Calculated properties

HSE06 predicts that the (100) face of ordered Cd<sub>0.4</sub>Zn<sub>0.6</sub>S<sub>0.2</sub>Se<sub>0.8</sub> (C2, no. 5) (film thickness 9.1 Å) has a mean distance to the nearest neighbour of 2.409 Å, a distance between the film's outermost nuclei of 8.641 Å and a shortest distance between two atoms of 2.286 Å.
r2SCAN predicts that the (10-11) face of PdNi<sub>2</sub>Si<sub>4</sub> (R-3m, no. 166) (film thickness 12.6 Å) has a mean distance to the nearest neighbour of 2.301 Å, a distance between the film's outermost nuclei of 10.99 Å and a shortest distance between two atoms of 2.231 Å.
r2SCAN gives the (111) face of Cu<sub>2</sub>P (Fm-3m, no. 225) (film thickness 15.6 Å) a mean distance to the nearest neighbour of 2.322 Å, a distance between the film's outermost nuclei of 13.41 Å and a shortest distance between two atoms of 2.242 Å.
r2SCAN predicts that the (101) face of Rh<sub>4</sub>PtGa<sub>5</sub> (P4/mmm, no. 123) (film thickness 8.6 Å) has a mean distance to the nearest neighbour of 2.512 Å, a distance between the film's outermost nuclei of 7.846 Å and a shortest distance between two atoms of 2.427 Å.
r2SCAN gives the (11-20) face of PtPd<sub>2</sub>Au (C2/m, no. 12) (film thickness 4.2 Å) a mean distance to the nearest neighbour of 2.689 Å, a distance between the film's outermost nuclei of 2.868 Å and a shortest distance between two atoms of 2.488 Å.
r2SCAN+rVV10 gives a sheet of MnGeCl<sub>4</sub> (C2/m, no. 12) (2 monolayers) a mean distance to the nearest neighbour of 2.560 Å, a height between the outermost atoms of 8.698 Å and a mean spacing of the layers of 5.816 Å.
r2SCAN gives the (101) face of V<sub>5</sub>Pt<sub>4</sub>Ni (P4/mmm, no. 123) (film thickness 7.9 Å) a mean distance to the nearest neighbour of 2.514 Å, a distance between the film's outermost nuclei of 7.432 Å and a shortest distance between two atoms of 2.288 Å.
PBEsol gives a (001) film of MoNi<sub>2</sub> (thickness ≈ 11 Å, Co substituted for the outermost Ni) a mean distance to the nearest neighbour of 2.503 Å, a height between the outermost atoms of 8.866 Å and a distance from a replaced site to the nearest atom of the rest of the film of 2.519 Å.
r2SCAN gives the (100) surface of Cu2Ge (P4/nmm) (9.2 Å film) a mean distance to the nearest neighbour of 2.442 Å, a distance between the film's outermost nuclei of 7.454 Å and a shortest distance between two atoms of 2.392 Å.
HSE06 gives the (001) face of BaSiSe<sub>3</sub> (C2/m, no. 12) (film thickness 21.3 Å) a mean distance to the nearest neighbour of 2.458 Å, a distance between the film's outermost nuclei of 19.01 Å and a shortest distance between two atoms of 2.203 Å.
PBEsol predicts that the (11-20) surface of TaAlN2 (P3m1) (4.7 Å film) has a mean distance to the nearest neighbour of 1.869 Å, a distance between the film's outermost nuclei of 3.181 Å and a shortest distance between two atoms of 1.811 Å.
PBEsol predicts that the (101) surface of CdCoOS (P4/nmm) (10.2 Å film) has a mean distance to the nearest neighbour of 2.135 Å, a distance between the film's outermost nuclei of 9.433 Å and a shortest distance between two atoms of 1.865 Å.
r2SCAN predicts that the (101) face of Nb<sub>5</sub>Ir<sub>4</sub>Pd (P4/mmm, no. 123) (film thickness 11.2 Å) has a mean distance to the nearest neighbour of 2.697 Å, a distance between the film's outermost nuclei of 10.41 Å and a shortest distance between two atoms of 2.615 Å.
PBEsol gives the (010) surface of CaBi2O4 (Fdd2) (11.9 Å film) a mean distance to the nearest neighbour of 2.155 Å, a distance between the film's outermost nuclei of 9.959 Å and a shortest distance between two atoms of 2.101 Å.
r2SCAN predicts that the (10-10) surface of ZrPo (P63/mmc) (9.8 Å film) has a mean distance to the nearest neighbour of 2.898 Å, a distance between the film's outermost nuclei of 8.771 Å and a shortest distance between two atoms of 2.816 Å.
PBEsol predicts that the (100) face of MgMnSi (P4/nmm, no. 129) (film thickness 7.6 Å) has a mean distance to the nearest neighbour of 2.475 Å, a distance between the film's outermost nuclei of 5.844 Å and a shortest distance between two atoms of 2.331 Å.